Calculated properties

Formula, Symmetry, Case, Functional, Surface energy σ [J/m²]
Au4Ag (001), "C2/m, no. 12", 12.3 Å film, PBEsol, 1.16